Calculated properties

compound & space group & method & shear modulus [GPa] & Young's modulus [GPa] \\
\hline
CaLaLiO$_{6}$Te & Pc, monoclinic & DFT (r2SCAN) & 53 & 134 \\
Au$_{4}$BaK$_{2}$ & Pmma, orthorhombic & DFT (r2SCAN) & 12 & 31 \\
MgGa2Hf2Se8 & P-3m1 & r²SCAN+rVV10 & 20 & 51 \\
Ni2ZnGe3 & Pn-3m & DFT (r2SCAN) & 43 & 115 \\
AsBiSe & Pnma, orthorhombic & r²SCAN+rVV10 & 25 & 61 \\
Ag$_{3}$Pd$_{2}$ & Immm, orthorhombic & r²SCAN+rVV10 & 46 & 125 \\
AsCrNb$_{5}$Te$_{7}$ & Pm, monoclinic & DFT (r2SCAN) & 36 & 88 \\
C14 Cr$_{2}$Ta & - & DFT (r2SCAN) & 90 & 241 \\
F$_{2}$La$_{2}$O$_{4}$TeY$_{2}$ & I4/mmm, tetragonal & DFT (r2SCAN) & 44 & 115 \\
PdSbO4 & P21212 & DFT (r2SCAN) & 69 & 185 \\
HgSe$_{3}$Si & Pnma, orthorhombic & DFT (r2SCAN) & 11 & 26 \\
AgAsBa$_{2}$Pb$_{2}$Te$_{3}$ & P$\bar{6}$m2, hexagonal & r²SCAN+rVV10 & 25 & 63 \\
InTe & R$\bar{3}$m, rhombohedral & r²SCAN+rVV10 & 13 & 33 \\
Ga$_{15}$GeIr$_{16}$Os$_{16}$Ti$_{16}$ & Fmm2, orthorhombic & DFT (r2SCAN) & 126 & 327 \\
Be$_{3}$K$_{4}$O$_{5}$ & C2/c, monoclinic & DFT (r2SCAN) & 28 & 70 \\
InMn$_{2}$O$_{6}$Sb & R3, rhombohedral & r²SCAN+U & 56 & 150 \\
Cu$_{2}$S$_{7}$Th$_{3}$ & P1, triclinic & DFT (r2SCAN) & 24 & 66 \\
Co$_{7}$Cu$_{2}$FeTe$_{2}$ & P$\bar{3}$m1, trigonal & DFT (r2SCAN) & 25 & 66 \\
Be$_{12}$C$_{5}$MgN$_{2}$ & I$\bar{4}$m2, tetragonal & r²SCAN+rVV10 & 186 & 423 \\
Bi$_{2}$NiO$_{4}$ & P2$_{1}$/c, monoclinic & r²SCAN+rVV10 & 26 & 67 \\
O$_{12}$P$_{3}$SbTi & R$\bar{3}$, rhombohedral & r²SCAN+U+rVV10 & 47 & 114 \\
FeO$_{5}$Ti$_{2}$ & Cmcm, orthorhombic & r²SCAN+U & 66 & 177 \\
Fe$_{3}$GaRh$_{2}$ & P4/mmm, tetragonal & DFT (r2SCAN) & 90 & 235 \\
ScMn2Co2Ni2SnSb2 & I-4m2 & DFT (r2SCAN) & 70 & 177 \\
Al$_{2}$As$_{7}$Ga$_{4}$In$_{2}$Sb & Pm, monoclinic & r²SCAN+rVV10 & 39 & 97 \\
γ′-O$_{5}$V$_{2}$ & - & r²SCAN+rVV10 & 24 & 60 \\
Al$_{3}$Ru$_{8}$Sn$_{2}$Ta$_{3}$ & Pm$\bar{3}$m, cubic & DFT (r2SCAN) & 134 & 341 \\
O$_{7}$TiV$_{2}$ & C2/c, monoclinic & r²SCAN+U+rVV10 & 85 & 217 \\
PtRhSb$_{2}$ & Pnnm, orthorhombic & DFT (r2SCAN) & 45 & 121 \\
Cu$_{16}$La$_{7}$O$_{32}$Pb & P1, triclinic & r²SCAN+U & 53 & 144 \\
BNaO$_{4}$Si & Pca2$_{1}$, orthorhombic & DFT (r2SCAN) & 59 & 143 \\
BaF$_{4}$Mn & Cmc2$_{1}$, orthorhombic & r²SCAN+U & 24 & 62 \\